{"compound": "zinc-blende BP", "space_group": "F4̄3m", "system": "vanadium-on-B substitution", "method": "DD-RSH-CAM", "nearest-neighbour V–P distance, charge state 0 [Å]": 2.19, "V displacement from the ideal lattice site, charge state 0 [Å]": 0.14}